vdW-DF2 run on CH3 adsorbed on Ir(111), with a quarter layer of O in fcc hollows (2×2), coverage 0.98 per nm², intact (remark: not checked against measurements) finished: adsorption energy, defined as E(adsorbate/surface) − E(surface) − E(free adsorbate) = -1.87 eV
r2SCAN+rVV10 run on clean molybdenum (110) surface, reaction Ru(tmm)(CO)3 → Ru(tmm)(CO)2* + CO* (Ru(tmm)(CO)3 = tricarbonyl(trimethylenemethane)ruthenium) at a full inhibitor layer of bis(dimethylamino)dimethylsilane (bound by SiMe2(NMe2)2 → SiC6H17N2* + ½ H2; 2.0 per nm²), less one molecule per cell,, 1.54 nm² cell (remark: an unconfirmed saddle; the inhibitors move aside, over an unknown barrier) finished: Ru–C distance of the forming or breaking bond in the activated complex = 2.78 Å, Ru–Mo distance of the forming or breaking bond in the activated complex = 2.54 Å, C–Mo distance of the forming or breaking bond in the activated complex = 2.01 Å
B3LYP-D4/C-PCM run on first intermediate in the aqueous cleavage of the Ge-Si bond of Ge(SiH3)(OH)2-SiH3 (a cluster model of SiGe) by F⁻, 4 further explicit waters, etchant at 1 mol/L, associative path; at this point: adduct finished: interatomic distance r(Ge-Si) for the bond to the departing group = 2.391 Å, Ge-F bond length (entering group) = 2.159 Å, angle between the newly bound group and the leaving group at the reaction center = 82 deg
LAK + Landauer transport run on the Σ11 (554)/(-1-18)[1-10] asymmetric tilt grain boundary in fcc Cu (remark: the same calculation in r2SCAN missed its lab check; may depend on the cell's size; the boundary changed form in its last relaxation) finished: specific resistance (resistance × area) = 0.158 fΩ m², mean electron reflectivity seen from the (554) grain = 14.8 %, mean electron reflectivity seen from the (1̄1̄8) grain = 15.1 %, areal Landauer conductance = 0.9497 ×10¹⁵ S/m²
DFT (r2SCAN) run on substitutional Sb on a threefold-coordinated Si site with three Si neighbors near the HfO₂/Si(001) interface, 0.7 Å into the Si from interface 2, the lower (001) face of Si against HfO2 (remark: one site in one model; not checked against measurements) finished: passivation reaction energy (negative if exothermic) exchanging atoms with rhombohedral Sb and Si (Fermi level at mid-gap of Si) = -0.78 eV
PBEsol + Landauer transport run on asymmetric 40.5° grain boundary (5 -14 3)/(-5 -13 6) (Σ23) in bcc Nb (remark: the same calculation in r2SCAN missed its lab check; may depend on the cell's size; a form of nearly equal energy has another resistance) finished: specific resistance (resistance × area) = 0.749 fΩ m², mean electron reflectivity seen from the (5 1̄4 3) grain = 59.2 %, mean electron reflectivity seen from the (5̄ 1̄3 6) grain = 58.7 %, areal Landauer conductance = 0.7876 ×10¹⁵ S/m²
HSE06 on r2SCAN+rVV10 geometries run on hexagonal wurtzite ZnO containing magnesium on 25% of cation sites, arranged as whole columns along [0001], stress-free, Zn36Mg12O48 cell, uniform polarization reversal through the layered hexagonal structure finished: calculated electronic band gap (at the transition state) = 3.15 eV
PBEsol ΔSCF on r2SCAN+rVV10 geometries run on amorphous Al2O3 with 7.2 OH per nm², C atom (bonded to O and Co; one of 2 alike) of intact adsorbed CoCp(CO)2, coverage 0.90 per nm² (remark: not checked against measurements; one small patch, and a learned potential made the glass; the surface is metastable, as it has a lower form) finished: core-level C 1s binding-energy shift (relative to C bonded to O and Co in gaseous CoCp(CO)2) = 0.03 eV